CaCoAsO4F [C2/c], neutral Ca vacancy, 32-atom cell, from the pure elements by r²SCAN+rVV10 (remark: doubtful: the cell isn't fully relaxed) → defect formation enthalpy ΔH$_{f}$ 8.02 eV
orthorhombic Cu$_{2}$La$_{2}$O$_{5}$ [Pbam, No. 55], Nb replacing La, 1 out of 8 by TM → near-Fermi-level density of states (DOS, window half-width ≈ 0.4 eV) 0.221 states/eV per atom